CoSbS (cobalt antimony sulfide) in P2<sub>1</sub>3, #198 | r2SCAN meta-GGA | shear modulus μ 93.0 GPa | Young's modulus E 221 GPa | Poisson ratio 0.19 | ρ 7.12 g/cc | bulk modulus (K) 119 GPa | Ranganathan–Ostoja-Starzewski anisotropy index 0.12; vs measured: density 7.08 g/cm³ (ullmannite type, 298 K, high-pressure modification, X-ray density)
CrO(AsO<sub>4</sub>) in P2<sub>1</sub>/c, #14 | r2SCAN+U+rVV10 | Cr–O nearest-neighbor distance 1.54 angstrom | As–O nearest-neighbor distance 1.68 angstrom
Mg<sub>2</sub>GaBi in P4/mmm, #123 | r2SCAN meta-GGA | reflectance trough wavelength 610 nm | reflectance at the dip 61 %
Co<sub>2</sub>NiZnC in P4/mmm, #123 | r2SCAN meta-GGA | largest spin magnetic moment in an atom-centered sphere 1.33 Bohr magnetons | splitting between spin-up and spin-down bands averaged over the top 1 eV of filled states 0.149 eV | average spin splitting within 1 eV above the conduction band minimum 0.30 eV | maximum current spin polarization 29 % | ΔE (lowest non-altermagnetic order minus lowest altermagnetic order) 22 meV per magnetic atom
MgCdS2 in Pmn21 | r2SCAN meta-GGA | electron effective mass along b 0.23 m0 | electron mass parallel to the c-axis 0.24 m0 | electron effective mass along [100] 0.26 m0
C<sub>13</sub>H<sub>15</sub>NO<sub>4</sub> in P-1, #2 | r2SCAN+rVV10 | hole mass 2° off the a-axis 1.8 m0 | effective mass of holes at 3° to the ac-plane normal 13 m0
Tl2BaZnF6 in R-3 | r2SCAN meta-GGA | formation energy -2.7 eV atom⁻¹
Au<sub>14</sub>InGe in Amm2, #38 | r2SCAN meta-GGA | computed E<sub>g</sub> 0.0 eV
Ce<sub>2</sub>ThPu<sub>3</sub>P<sub>6</sub> in C2/m, #12 | r2SCAN meta-GGA | total magnetic moment per atom 0.0 Bohr magnetons per atom
ordered Cs<sub>0.25</sub>Na<sub>0.75</sub>Li<sub>3</sub>GeO<sub>4</sub> in I4/m, #87 | r2SCAN meta-GGA | effective mass of holes in the a–b plane 4.0 m0 | m<sub>h</sub>* along c 5.5 m0
NaTl<sub>2</sub>MnCl<sub>6</sub> in I4/m, #87 | r2SCAN+U+rVV10 | computed min. direct gap 0.81 eV | computed E<sub>g</sub> (with SOC) 0.73 eV
CaIn<sub>2</sub>SnCl<sub>6</sub> in R3, #146 | r2SCAN+rVV10 shifted to the HSE06 gap | real part of the refractive index at 589 nm with the electric field perpendicular to c 2.12 | refractive index n<sub>c</sub> at 589 nm 2.11
Rb2Ce2VSe6 in C2/m | r2SCAN+rVV10 | V–Se nearest-neighbor distance 2.68 angstrom | Ce–Se nearest-neighbor distance 2.86 angstrom | Rb–Se nearest-neighbor distance 3.40 angstrom
Y2TeSeS in C2/m | HSE06 hybrid DFT | computed E<sub>g</sub> 2.4 eV
Pt<sub>3</sub>GaO<sub>8</sub> in R-3m, #166 | r2SCAN+rVV10 | ε<sub>2</sub>^inter(3 eV) 2.5 | ε<sub>2</sub>^inter(5 eV) 8.2
Sc<sub>5</sub>CoBi<sub>2</sub> in Pbam, #55 | r2SCAN meta-GGA | Co-site V<sub>zz</sub> 9.16 ×10²¹ V/m² | asymmetry parameter η of the Co EFG tensor 0.65 | Co quadrupolar coupling magnitude 93.0 MHz | highest nuclear quadrupole resonance frequency of cobalt 19.1 MHz | Bi-site V<sub>zz</sub> 11.0 ×10²¹ V/m² | asymmetry parameter η of the Bi EFG tensor 0.46
Ce<sub>8</sub>TaS<sub>17</sub> in C2/m, #12 | r2SCAN meta-GGA | formation energy -2.0 eV atom⁻¹
K<sub>3</sub>PmSm<sub>2</sub>Se<sub>6</sub> in C2/m, #12 | r2SCAN+rVV10 | volume 30 A^3/atom
W4PCl11 in P1 | r2SCAN+U+rVV10 | bulk modulus 17 GPa
Al<sub>2</sub>VO<sub>4</sub>(OH)<sub>3</sub> in C2/m, #12 | r2SCAN meta-GGA | formation energy -2.3 eV atom⁻¹
Y2GaAl in P21/m | r2SCAN meta-GGA | number of 3p electrons per aluminum atom in filled states 2.4 | centroid of the occupied Al 3p PDOS (E<sub>F</sub> = 0) -1.72 eV
ThTe (thorium monotelluride) in Pm-3m, #221 | r2SCAN+rVV10 | number of 5p electrons per tellurium atom in filled states 4.1 | centroid of the occupied Te 5p PDOS (E<sub>F</sub> = 0) -4.14 eV
Y<sub>2</sub>CuAu<sub>3</sub>Ge<sub>4</sub> in P-4m2, #115 | r2SCAN meta-GGA | bare plasma frequency ω<sub>pl</sub> 3.67 eV | RMS Fermi velocity 5.67 ×10⁵ m/s | λ × ρ<sub>0</sub> 22.3 ×10⁻¹⁶ Ω m² | lowest plasma frequency ω<sub>p</sub> 2.14 eV | ω<sub>p</sub>,max 4.23 eV | resistivity–mean free path product along the best axis 17.0 ×10⁻¹⁶ Ω m²
BaMgPdGa in R3m, #160 | r2SCAN meta-GGA | bare Drude plasma energy 4.35 eV | lowest of the three principal unscreened plasma energies 2.14 eV | lowest-energy plasmon 2.76 eV | spectral width of the transmission window above the plasmon 0.00 eV | Q<sub>LSP</sub> (−ε′/ε″) at 633 nm 0.89 | solar energy absorption of an opaque layer 40 %